Within DFT (r2SCAN), VCoB2 [Pnma] is found to have a bulk modulus of 287 GPa.